Computed values

At the HSE06 level, the (Va_Ga–F_O) defect complex in monoclinic gallium oxide (charge -1, spin 1/2, on the Ga site with 4 O at a mean 1.84 Å and the O site with 3 Ga at a mean 1.91 Å, about Cs symmetry, nucleus: F with 2 Ga at 1.95 to 1.96 Å, part of the defect, 7.44 Å from the atom with the most spin) (remark: in a test radical the isotropic part was over 25% off the all-electron value) shows a principal value of A(¹⁹F) with the smallest magnitude of -0.12 MHz, a principal fluorine-19 hyperfine coupling of intermediate magnitude of 0.40 MHz, a ¹⁹F hyperfine A-tensor eigenvalue with the largest absolute value of 0.65 MHz and a core contribution to the ¹⁹F Fermi-contact hyperfine coupling of -0.02 MHz.